First-principles data

monoclinic Mo3TiS2Se6 [#8] by HSE06+D3(BJ) => density of states within about 0.4 eV of the Fermi energy 0.161 states/eV per atom
rhombohedral AgIrLa2(11-20) slab [#166], 4.2 Å slab by r2SCAN+SOC => vacuum work function 3.0 eV
tetragonal CuUC2(100) slab [#129], 3.5 Å slab by r²SCAN (remark: doubtful: it includes the strain energy of another functional's geometry) => γ_surf 2.0 J/m^2
monoclinic Hf4In2ScN7 [#12], neutral point defect Vac_N (next to 6 Hf), 28-atom cell, chemical potentials of the pure elements by r²SCAN => E_form 4.7 eV
rhombohedral TlVF2 [#166] by CHGNet 0.3.0 (machine-learned potential) => Hill-averaged shear modulus GH 7.47 GPa, Young's modulus E in the Hill approximation 20.24 GPa, elastic constant C11 87.27 GPa, elastic constant C12 36.59 GPa, elastic constant C13 9.74 GPa, elastic constant C33 13.36 GPa
tetragonal Ti2ZrScP2(100) slab [#107], 5.5 Å slab by r²SCAN => density of states within about 0.2 eV of the Fermi energy 1.223 states/eV per atom
tetragonal Au4LaBa(100) slab [#119], 6.3 Å slab by HSE (remark: doubtful) => density of states within about 0.2 eV of the Fermi energy 0.454 states/eV per atom
AlAg5, film, in (10-10) orientation,, thickness ≈ 9 Å, indexed as {11-20} in the underlying hexagonal cell by HSE03 => vacuum work function 4.2 eV
HfZr2Pd [P4/mmm], Cu substituting for Pd, 1 in 8 by r²SCAN => lattice parameter a 3.257 Å, unit-cell parameter c 7.700 Å, ⟨dNN⟩ (dopant site, 8-fold coordination) 2.879 Å, relative change in volume per atom -0.193 %
hexagonal NiCoLa [#187], point defect Au_Co, substituted fraction x = 1/8 by HSE12s => density of states within about 0.4 eV of the Fermi energy 0.470 states/eV per atom
tetragonal LuLaB4C4 [#83] by SCAN (remark: doubtful: it includes the strain energy of another functional's geometry) => ΔHf -0.5 eV atom⁻¹
pseudobrookite-type magnesium dititanate, point defect Ca_Ti, substituted fraction x = 1/12 by r²SCAN => total spin moment per cell 0.000 μB, maximum atom-resolved spin moment 0.424 μB